Computed values

Ba2MgF6 (barium magnesium fluoride) (Fm-3m) / r2SCAN / calculated energy band gap 7.35 eV